Simulation summary

compound	symmetry	case	method	remark	result
otherwise H-covered Si(110)	-	band of the antisymmetric Ge-H stretch of GeH3 bonded to Ge (2 modes per cell) at the reacting site after the step Ge2H6(g) → Ge2H5* + H* (at two bonded surface atoms (bare Si and bare Si)), 1.3 nm² cell	rev-vdW-DF2	the product may have lower forms	avg. bond length (stretching bonds) 1.541 angstrom
IrO2	#136	vacancy-mediated migration of vanadium, on Ir's site, paired with a vacancy of Ir	PBEsol on r²SCAN geometries	not checked against measurements; activation energies built on it missed their lab check	barrier to long-range 3D migration 4.98 eV; energy of the highest solute–vacancy exchange transition state above the lowest-energy solute–vacancy pair 3.66 eV
an extra C atom in amorphous TaC	-	in one cell, at the highest saddle of the easiest endless path, with nearby atoms C 1.46, Ta 2.01, Ta 2.04, Ta 2.11 Å away	r²SCAN	a learned potential made the glass	Bader charge on C -1.02 e; approx. partial volume V_C 8.4 Å³; max. displacement u_max of the host atoms (reached by C) 0.37 angstrom
C occupying one Si site near the interface between (1-100)-oriented 4H-SiC and its SiO2 overlayer	-	5.8 Å into the amorphous SiO2 from interface 1, at a site bonded to 4 O	HSE	one site in one model; one charge is only metastable; includes a wider rearrangement of the stack; not converged with the cell's size; its depth differs with its charge; this method missed its lab check	(0/-1) charge transition level above the VBM of 4H-SiC 4.12 eV; ε(0/-1) relative to the conduction band minimum of 4H-SiC, measured downward -0.98 eV; defect level (0/-1) above EV of a-SiO2 6.42 eV; trap level (0/-1) below EC of a-SiO2 1.05 eV
amorphous In-Ga-Zn-O (In:Ga:Zn = 2:1:2)	-	Ga atom (bonded to 4 O; 3.44 Å from the defect) at interstitial H (charge -1; as H on metal; nearest metals Zn at 1.7 Å, Zn at 1.8 Å, In at 3.0 Å, Ga at 3.0 Å and In at 3.2 Å)	r²SCAN	not checked against measurements; a learned potential made the glass; usually not the lowest form at this charge; without the cell's charged background, about 0.2 eV higher per unit of positive charge; with the core hole its sign may differ	Ga 1s BE shift (initial state only) vs. mean Ga BE of the defect-free film 0.03 eV; Ga 1s binding energy shift without final-state effects, relative to the same atom in the absence of the defect 0.06 eV
wurtzite AlN	-	Zn-for-Al substitution (Zn_Al), charge +1, spin 1, about Cs symmetry, nucleus: Al with 4 N at 1.88 to 1.89 Å, 3.74 Å from the atom with the most spin, mean of 2 alike	HSE	-	²⁷Al CQ -2.00 MHz; η_EFG 0.58; local spin population from Voronoi analysis 0.003 electrons; site-projected net spin of p character (PAW sphere) 0.002 electrons; d-orbital spin population in the atom's PAW sphere 0.003 electrons
amorphous GaZnO_x (Ga/Zn = 5/1)	-	Ga atom (bonded to 5 O; to 4 O without the defect; 2.42 Å from the defect) at interstitial H (charge -1; as a hydroxyl; nearest metals Ga at 2.3 Å, Ga at 2.4 Å, Ga at 2.4 Å, Zn at 2.7 Å and Ga at 3.1 Å)	r²SCAN	such values missed their lab check; a learned potential made the glass; metals trap two of the electrons; includes a lasting rearrangement of the glass	gallium-71 quadrupolar coupling C_Q -17.5 MHz; quadrupolar asymmetry 0.87
Ni on the Sc site at the Σ5 (310)[001] symmetric tilt grain boundary of L1_2 Al3Sc	-	0.95 solute atoms per nm²	RPBE	not checked against measurements	segregation energy at the most favourable site relative to the corresponding bulk Al3Sc site, negative if bound -0.94 eV
amorphous In-Ga-Zn-O (In:Ga:Zn = 2:3:1)	-	Ga atom (bonded to 4 O; 2.57 Å from the defect) at interstitial H (charge -1; as a hydroxyl; nearest metals Ga at 2.6 Å, Ga at 2.6 Å, Ga at 2.8 Å, Ga at 3.4 Å and Zn at 3.4 Å)	r²SCAN	such values missed their lab check; a learned potential made the glass; it may ionize in a larger cell; metals trap two of the electrons, and in HSE06 such forms are almost never as stable as charge +1	gallium-71 quadrupolar coupling C_Q -12.1 MHz; quadrupolar asymmetry 0.56
Si2N2O	#36	B–Al defect pair (B_Si–Al_Si), charge +1, spin 3/2, about C1 symmetry, nucleus: Al with 1 O at 1.67 Å and 3 N at 1.79 to 1.90 Å, part of the defect, 1.89 Å from the atom with the most spin	PBEsol on HSE06 geometries	-	²⁷Al CQ -8.86 MHz; local spin population from Voronoi analysis -0.001 electrons
V_O near the a-Al2O3/bixbyite-In2O3(001) interface	-	1.1 Å into the amorphous Al2O3 from interface 2, at a site bonded to 3 Al + 1 In	HSE	one site in one model; a nearby site is lower; a lower state of another sort isn't counted; not converged with the cell's size; a charge may be bound only by the small cell; a lower structure may be missing; this method missed its lab check	U_eff (q = +1) -1.01 eV
amorphous MgSiO3 network	-	reaction Si-O + H2 → Si-H + H-O of one molecule with one Si-O bond, at one 1.73 Å bond picked as typical, with the attacked Si bonded to 4 O, and the leaving O to 2 Si and 1 Mg at angles of 94° and 158° to the bond	r²SCAN+rVV10	not checked against measurements; a learned potential made the glass; the search is unsure in glasses with a metal	E(pre-reaction complex) − E(empty glass) − E(free molecule) 1.04 eV